The (10-11) surface of NiCu2 (P-3m1) (10.2 Å film) was studied in HSE06 (remark: doubtful: it includes the strain energy of another functional's geometry), where its surface energy equals 1.5 J/m2.

Within HSE06, the (001) facet of Co2Ge (#129) (slab thickness = 5.8 Å) is found to have a density of states within about 0.2 eV of the Fermi level of 0.309 states/eV per atom, a spin polarisation near the Fermi level of 27.50 % and a largest spin moment on one atom of 1.803 μB.

Within PBEsol, MgAg2SiTe4 (#121) is found to have a formation energy of -0.2 eV/atom.

La3Te4 (I-43d) was studied in HSE03, where its density of states within about 0.4 eV of the Fermi level equals 0.658 states/eV per atom.